formula, symmetry, system, functional, remark, engineering tensile strain at the peak stress [%]
Fe, Im-3m, "in tension along [110], other stresses relaxed", PBEsol, not checked against measurements; functionals differ widely for this metal; in PBEsol an instability sets in before the peak, 32.5